Calculated properties

Crystal, Case, Method, Remark, Result
CH3C(CH2)CH2/Ru(0001) adsorption system, -, optB88-vdW//rev-vdW-DF2, the same calculation in rev-vdW-DF2 missed its lab check, reaction energy of formation from gaseous CH4 and gaseous H2 2.13 eV
near-interface oxygen vacancy in a-La2O3/a-HfO2, "depth 3.5 Å from interface 2 into amorphous La2O3, site bonded to 4 La, E_F at VBM(a-La2O3), relative to gas-phase O2 molecules", r2SCAN, one site in one model; a lower electronic state wasn't relaxed; includes a wider rearrangement of the stack; not converged with the cell's size; not checked against measurements, formation energy of the defect with charge q = 0 6.41 eV
interstitial O in amorphous Ga-Zn oxide (Ga:Zn = 5:1), "at a site where it rests at charge 0 as a peroxide ion, with O bonded to Ga at 1.82 Å, and O bonded to Zn at 1.92 Å, Ga at 1.92 Å, Fermi level at the conduction band minimum, against ½O2", HSE06, "a learned potential made the glass; not checked against measurements, and a related check on crystals missed; a single hole may be bound too weakly; one site in one model", formation energy at charge -1 -0.19 eV
Nb(CH3)Cl2 adsorbed on Si-terminated NbSi2(10-12), -, optB88-vdW//rev-vdW-DF2, the same calculation in rev-vdW-DF2 missed its lab check; the surface itself rearranges, "formation energy relative to Nb(s), CH4(g), HCl(g) and H2(g) -2.96 eV"
CHCHCHCCH adsorbed on Si-terminated NiSi2(111), -, rev-vdW-DF2, this method missed its lab check, reaction energy of formation from gaseous CH4 and gaseous H2 6.29 eV
"SiHCl/IrSi(011), Si-terminated, axes b < a < c", -, rev-vdW-DF2, this method missed its lab check, "E_form (ref. SiH4(g), HCl(g), H2(g)) -2.31 eV"
near-interface oxygen vacancy at Al2O3/4H-SiC(0001), "3.1 Å into the amorphous Al2O3 from interface 2, the C face, (000-1), of 4H-SiC against Al2O3, at a site bonded to 3 Al, Fermi level at the VBM of 4H-SiC, against O2 molecules", HSE06, one site in one model; a lower structure may be missing; not checked against measurements, formation energy of the defect with charge q = +2 2.90 eV
Co(CH3N(CH2)CH2CH2N(CH3)CH3)Cl2 adsorbed on Co/Si-terminated CoSi(100), -, RPBE//rev-vdW-DF2, the same calculation in rev-vdW-DF2 missed its lab check, "formation energy with Co(s), CH4(g), NH3(g), HCl(g) and H2(g) as reference species 6.37 eV"
extra H atom at an interstitial site near the amorphous ZrO2/amorphous Al2O3 interface, "1.7 Å inside a-Al2O3 from interface 1, coordinated by 1 O (q = +1) or 1 Al (q = -1), E_F = E_V of a-ZrO2, H2 molecule reference", r2SCAN, "one site in one model; the H stays a proton, with its electrons on the stack's own atoms; not checked against measurements", formation energy of the defect with charge q = 0 1.43 eV
Ir(CH2CHCH) adsorbed on the Al/Ir-terminated IrAl(110) surface, -, optB88-vdW//rev-vdW-DF2, the same calculation in rev-vdW-DF2 missed its lab check, "formation energy relative to Ir(s), CH4(g) and H2(g) 3.54 eV"
adsorbed SiCl2N(CH3)2 on Si-terminated C54-TiSi2(111), -, rev-vdW-DF2, this method missed its lab check, "formation energy referenced to gas-phase CH4, NH3, SiH4, HCl and H2 -1.59 eV"
CH3N(CH3)CH2CN(CH3)CH3 adsorbed on the Al/Ni-terminated NiAl(110) surface, -, RPBE//rev-vdW-DF2, the same calculation in rev-vdW-DF2 missed its lab check, "E_form (ref. CH4(g), NH3(g), H2(g)) 8.54 eV"
substitutional nitrogen impurity (N_O) in an amorphous oxide of In and Zn in the atomic ratio 2:1, "in place of an O atom that was bonded to Zn at 2.07 and 2.10 Å and In at 2.17 and 2.32 Å, Fermi level at the bottom of the conduction band, with 1/2 N2 and 1/2 O2 as references", r2SCAN, "a learned potential made the glass; not checked against measurements, and a related check on crystals missed; one site in one model; in a larger cell the conduction band may take its electrons", formation energy at charge -1 4.54 eV
Al(hfac)(CH3) adsorbed on Rh(111), hfac: hexafluoroacetylacetonate, r²SCAN+rVV10//rev-vdW-DF2, the same calculation in rev-vdW-DF2 missed its lab check; the slab's lower magnetic state isn't used, "formation energy with Al(s), CH4(g), H2O(g), HF(g) and H2(g) as reference species 5.93 eV"
substitutional chlorine impurity (Cl_O) in an amorphous oxide of In and Ga in the atomic ratio 3:1, "O site initially coordinated by four In (2.15, 2.16, 2.17, 2.21 Å), Fermi level at the CBM, chemical potentials from ½Cl2 and ½O2", DD-PBE0, a learned potential made the glass; not checked against measurements; one site in one model, formation energy at charge +1 2.91 eV; formation energy at charge -1 3.88 eV
substitutional fluorine impurity (F_O) in an amorphous oxide of Ga and Zn in the atomic ratio 1:5, "on O site, pre-defect bond distances to Ga/Zn/Zn = 1.81/1.86/1.92 Å, E_C − E_F = 0, w.r.t. ½F2 and ½O2", DD-PBE0, "a learned potential made the glass; not checked against measurements; one site in one model; the ion has left its site, so it's more like an interstitial near a neutral vacancy", formation energy at charge -1 -0.51 eV